First-principles data

crystal & space group & theory & result \\
\hline
ZnAg$_{14}$Ge & Amm2 & r2SCAN & ρ × λ (worst axis) 14.9 ×10⁻¹⁶ Ω m² \\
AuRh$_{2}$Cr & P4/mmm & r2SCAN & ρ × λ (worst axis) 17.1 ×10⁻¹⁶ Ω m² \\
SnAu$_{3}$Ca$_{2}$ & Pmm2 & r2SCAN & ρ × λ (worst axis) 17.2 ×10⁻¹⁶ Ω m² \\
TaPd4Au3 & C2/m & r2SCAN & ρ × λ (worst axis) 20.5 ×10⁻¹⁶ Ω m² \\
Al$_{3}$Dy & P6$_{3}$/mmc & r2SCAN & ρ × λ (worst axis) 21.8 ×10⁻¹⁶ Ω m² \\
PdCo$_{2}$Zr$_{3}$ & P4/mmm & r2SCAN & ρ × λ (worst axis) 31.0 ×10⁻¹⁶ Ω m² \\
GaIr$_{3}$W$_{2}$ & P4/mmm & r2SCAN & ρ × λ (worst axis) 16.9 ×10⁻¹⁶ Ω m² \\
GaTi$_{4}$C$_{2}$ & Cmcm & r2SCAN & ρ × λ (worst axis) 22.7 ×10⁻¹⁶ Ω m² \\
Cu$_{2}$TiP$_{2}$ & P-3m1 & r2SCAN & ρ × λ (worst axis) 48.4 ×10⁻¹⁶ Ω m² \\
BiNiMg$_{4}$ & C2/c & r2SCAN & ρ × λ (worst axis) 40.8 ×10⁻¹⁶ Ω m² \\
InPd$_{4}$MgSc$_{2}$ & P4/mmm & r2SCAN & ρ × λ (worst axis) 10.4 ×10⁻¹⁶ Ω m² \\
PtPd$_{6}$Ni$_{2}$ & C2/m & r2SCAN & ρ × λ (worst axis) 13.6 ×10⁻¹⁶ Ω m²; transport spin polarization 40 % \\
Co$_{8}$Nb$_{3}$Mg & P3m1 & r2SCAN & ρ × λ (worst axis) 17.4 ×10⁻¹⁶ Ω m²; transport spin polarization 14 % \\
ZnIrNi & I4mm & r2SCAN & ρ × λ (worst axis) 41.3 ×10⁻¹⁶ Ω m² \\
Zn$_{4}$AgRh$_{3}$ & P4/mmm & r2SCAN & ρ × λ (worst axis) 21.5 ×10⁻¹⁶ Ω m² \\
PtPd$_{3}$Y$_{2}$Si$_{4}$ & P-4m2 & r2SCAN & ρ × λ (worst axis) 20.8 ×10⁻¹⁶ Ω m² \\
Ni$_{2}$CoY$_{2}$ & Immm & r2SCAN & ρ × λ (worst axis) 25.2 ×10⁻¹⁶ Ω m² \\
Sc2Fe17C2 & C2/m & r2SCAN & ρ × λ (worst axis) 32.1 ×10⁻¹⁶ Ω m²; transport spin polarization 71 % \\
ZrNiAl-type AlPdEr & - & r2SCAN & ρ × λ (worst axis) 18.2 ×10⁻¹⁶ Ω m² \\
LaMg11Zn & C2/m & r2SCAN & ρ × λ (worst axis) 27.9 ×10⁻¹⁶ Ω m² \\
ZrRuAs & P-62m & r2SCAN & ρ × λ (worst axis) 37.1 ×10⁻¹⁶ Ω m² \\
OsSmSi$_{3}$ & I4mm & r2SCAN & ρ × λ (worst axis) 21.0 ×10⁻¹⁶ Ω m² \\
Ru$_{4}$Cr$_{9}$ & R-3m & r2SCAN & ρ × λ (worst axis) 25.0 ×10⁻¹⁶ Ω m² \\
Y2RuIn3 & P63/mmc & r2SCAN & ρ × λ (worst axis) 32.0 ×10⁻¹⁶ Ω m² \\